Calculated properties

We ran r²SCAN+D3(BJ) on trigonal HfPtSSe3 (P3m1) (at p = 3 GPa) and found that its relative volume change is -6.956 %.
When hexagonal NaO (P6_3/mmc) (at p = 3 GPa) is calculated with r2SCAN, the relative volume change is -5.190 %.
We ran r2SCAN on rhombohedral O3PbSn (R-3) (at p = 3 GPa) and found that its relative volume change is -9.899 %.
We ran r2SCAN on tetragonal PdRh2Zn3 (P4/mmm) (at p = 12 GPa) and found that its relative volume change is -5.551 %.
When rhombohedral BaCrF6 (R-3m) (at p = 8 GPa) is calculated with r2SCAN, the relative volume change is -9.413 %.
We ran r2SCAN on tetragonal AlGaN3Sc (I4mm) (at p = 10 GPa) and found that its relative volume change is -3.944 %.
When tetragonal CoRu5Ta2 (I4/mmm) (at p = 1.5 GPa) is calculated with r2SCAN, the relative volume change is -0.508 %.
When rhombohedral CdHg3S5Zn (R3m) (at p = 1.5 GPa) is calculated with r2SCAN, the relative volume change is -2.302 %.